compound	symmetry	method	result
Ac₄Al₃CrO₁₂	Im3̄m, no. 229	r2SCAN meta-GGA	average volume per atom 11.7 Å³ per atom
Li₃Co₄Al₅	P4/mmm, no. 123	r2SCAN meta-GGA	K0 61 GPa